DFT results

VMoS$_5$ (I4mm) / revTPSS / calculated energy band gap 0.00 eV